Calculated properties

The Sb(Al) defect in MgAl2O4 spinel was studied in G0W0@r2SCAN + r2SCAN relaxation energies (remark: an unsure finite-size correction; the host's gap may be too narrow; not converged with the cell's size; not checked against measurements), where its (+2/0) CTL above the VBM equals 4.87 eV.
the short-circuited Cr(110)/Pca2_1-ZrO2(001)/Cr(110) heterostructure (8 cation planes thick, bcc Cr strained to fit the film, abrupt single-domain model, polarization counted from cubic fluorite, at the interface that the polarization points away from) was studied in r2SCAN+rVV10 (remark: not checked against measurements), where its height of the first electrode layer above the film's outermost cations equals 2.66 Å, its rumpling of the electrode's first atomic plane equals 0.35 Å, its areal Bader charge density of the nearer half of the electrode equals 3.67 e/nm², its average Bader charge of the film's outermost O atoms equals -1.30 e and its maximum O–cation rumpling at the film's termination (positive for O outward) equals 1.47 Å.
Within PBEsol on HSE06 geometries, an In vacancy with added 2 H (charge +1; 1.5 Å into the amorphous In3GaZn2O8 from the interface; nearest its centre are Zn at 1.3 Å, O at 1.3 Å and H at 1.6 Å) in a stack of a-Al2O3/a-In3GaZn2O8 stack (remark: atoms' shifts narrowly missed their lab check; one small model of the interface; includes a wider rearrangement of the stack) is found to have a defect-induced initial-state Ga 2p CLS of a single atom at 5.7 Å from the centre of the defect of 0.18 eV.
Within HSE06 hybrid DFT, the B(i) defect in Aurivillius-phase SrBi2Ta2O9 in Cmc2_1, no. 36 is found to have a shortest B–O bond length, q = +3 of 1.37 Å and a shortest B–O bond length, q = +1 of 1.47 Å.
Within HSE06 hybrid DFT, an O vacancy with added 2 F near the interface of SiO2 on 4H-SiC(11-20) (0.6 Å into the amorphous SiO2 from interface 1) (remark: one site in one model; not checked against measurements) is found to have a passivation reaction energy referenced to F2 molecules, with the Fermi level at midgap of 4H-SiC (negative = exothermic) of -7.39 eV and a passivation reaction energy (negative if exothermic) from 2 HF, releasing H2 (Fermi level at mid-gap of 4H-SiC) of -1.58 eV.
a polar o-phase (Pca21) ZrO2 (001) film with 6 layers of metal ions and vacuum on both sides (polar axis along c, 1×2 supercell (53 Å²) with 2 OH⁻ adsorbed on the positive surface and 2 H⁺ on the negative surface, 2 Sm substituting for Zr and 1 oxygen vacancy, dopants in the outermost cation layer of the negative polar surface) was studied in r2SCAN on r2SCAN+rVV10 geometries (remark: the same calculation in r2SCAN+rVV10 missed its lab check; the doped film is only metastable with the dopants in the middle; includes a rearrangement of a face with the dopants in the middle), where its segregation energy relative to the film centre, negative if favourable equals -0.370 eV per Sm.
a polar Pca2_1 HfO2(001) slab between the Ti faces of two TiN(111) electrodes shorted together (8 cation planes thick, rock-salt TiN strained to fit the film, abrupt single-domain model, polarization counted from cubic fluorite, with 1 O removed for each outermost cation at its top interface, at the top electrode) was studied in RPBE on r2SCAN+rVV10 geometries (remark: the same calculation in r2SCAN+rVV10 missed its lab check; electrons in the film probably pin an interface's barrier; includes any change in the interface's bonding), where its change in electron barrier height on polarisation reversal (pointing away from the electrode minus towards it) equals 0.92 eV.
Within r2SCAN meta-GGA, Sb on Si sites at the (211) twin boundary in C11b MoSi2 (solute swapped for a Si atom 3.4 Å from the plane of the boundary, one per 0.85 nm² of boundary area) (remark: not checked against measurements) is found to have a segregation energy from substitutional solution in the MoSi2 bulk (negative when the solute is bound) of 0.17 eV.